First-principles data

Task: estimate the r²SCAN result for B2 NbRu (space group Pm-3m).
Answer: D(E) averaged from about 0.2 eV below to about 0.2 eV above EF 1.472 states/eV per atom and mean carrier speed at the Fermi energy 3.620 10⁵ m/s

Q: What does BLYP give for Ir3Ru3MoTi (space group No. 99) (on the lattice of TiMoRu3Ni3)?
A: The D(E) averaged from about 0.2 eV below to about 0.2 eV above EF is 0.735 states/eV per atom.

Q: What does PBE+D3(BJ) give for TaMoS4 (space group Cm)?
A: The D(E) averaged from about 0.2 eV below to about 0.2 eV above EF is 0.447 states/eV per atom.

Task: estimate the r²SCAN result for Mn2NAs (space group No. 187).
Answer: D(E) averaged from about 0.2 eV below to about 0.2 eV above EF 0.613 states/eV per atom, mean carrier speed at the Fermi energy 3.122 10⁵ m/s, spin polarization around the Fermi energy -26.99 % and largest atomic spin magnetic moment 2.166 μ_B

Task: estimate the r²SCAN result for NbMo3N4 (space group P2/m) (-1.5% uniaxial strain along [001], other dimensions held).
Answer: D(E) averaged from about 0.2 eV below to about 0.2 eV above EF 0.455 states/eV per atom, strain-induced change in total energy 6.042 meV per atom and uniaxial stress σ (positive in tension) -12.62 GPa

Task: estimate the r²SCAN result for Al2AgCo (space group No. 123) (-3.6% biaxial strain in the (001) plane).
Answer: D(E) averaged from about 0.2 eV below to about 0.2 eV above EF 0.295 states/eV per atom, mean carrier speed at the Fermi energy 7.480 10⁵ m/s, spin polarization around the Fermi energy 35.05 % and largest atomic spin magnetic moment 0.530 μ_B

Task: estimate the PBE result for Re3Mn3Pt2 (space group Amm2) (remark: doubtful).
Answer: D(E) averaged from about 0.2 eV below to about 0.2 eV above EF 0.459 states/eV per atom

Task: estimate the LDA (VWN) result for Cu3CoW2Ti2 (space group No. 107).
Answer: D(E) averaged from about 0.2 eV below to about 0.2 eV above EF 0.869 states/eV per atom

Q: What does r²SCAN give for Hg2AgAu (space group No. 225) (on the lattice of AuAgGa2)?
A: The D(E) averaged from about 0.2 eV below to about 0.2 eV above EF is 0.256 states/eV per atom and the mean carrier speed at the Fermi energy is 13.94 10⁵ m/s.

Q: What does rVV10 give for ordered Si0.5Ge0.5 (space group No. 194)?
A: The D(E) averaged from about 0.2 eV below to about 0.2 eV above EF is 0.370 states/eV per atom.

Task: estimate the LAK result for Al4NPSb2 (space group No. 160).
Answer: D(E) averaged from about 0.2 eV below to about 0.2 eV above EF 0.144 states/eV per atom

Task: estimate the PBEsol result for HfTaN2 (space group R3m).
Answer: D(E) averaged from about 0.2 eV below to about 0.2 eV above EF 0.436 states/eV per atom, mean carrier speed at the Fermi energy 5.178 10⁵ m/s, isotropically averaged Drude plasma energy 5.108 eV, Drude ħω_p (ab-plane component) 4.931 eV, free-carrier plasma energy in the c direction 5.445 eV and directionally averaged resistivity–mean free path product 11.29 10⁻¹⁶ Ω m²